Task: estimate the DFT-r2SCAN result for Sc3SnP2 (P63/mmc).
Answer: bulk elastic modulus 86 GPa